Crystal, Case, Functional, Remark, "Mean ICOHP in the starting surface of the germanium–germanium back bonds that remain intact, surface Ge subsequently bonded to 1 added Cl [eV]", "⟨ICOHP⟩ of intact Ge–Ge backbonds, after modification, surface Ge with 1 added Cl [eV]"
"partially Cl-substituted Ge(100)-(2×1):H (one H per dimer atom, 0.8 H nm⁻² exchanged for Cl)", 1.28 nm² cell, r²SCAN+rVV10, from a provisional projection, -5.08, -5.04